Calculations on the (021) surface of Nb7B6C3 [Cmmm] (ending in Nb over B) with r²SCAN yield an E_vac − EF of 4.3 eV.

Calculations on a substitutional C impurity at the P site in 2-MnP₄ (2i site at (0.4, 0.3, 0.96), under the growth conditions most favorable for the defect) with r2SCAN with HSE06 band edges yield a defect formation energy with EF halfway between the VBM and CBM of 1.96 eV.

Calculations on Cl on O's site in Ba3Lu4O9 [R3] (site 9b at 0.11 0.76 0.47) with HSE (remark: further charges may be stable) yield a zero-phonon line for hole capture in charge state 0 of 4.34 eV, a relaxation energy for hole capture in charge state 0 of 0.81 eV, an average phonon energy ⟨ħω⟩ for hole trapping at a defect of charge 0 of 42 meV, a lower bound on the Huang–Rhys factor S for hole capture in charge state 0 of 19.6, a ΔEb (classical, nonradiative hole capture, q = 0) of 3.82 eV and a luminescence peak if a centre of charge 0 captures a hole radiatively of 3.53 eV.

With HSE, we obtain for MgNi₃F₈ [No. 166] a theoretical band gap of the monolayer of 6.25 eV.